{"compound": "Ti₂Ge₃Si", "space_group": "Pmma, No. 51", "method": "DFT (PBEsol)", "cell volume per atom [Å³/atom]": 15.2}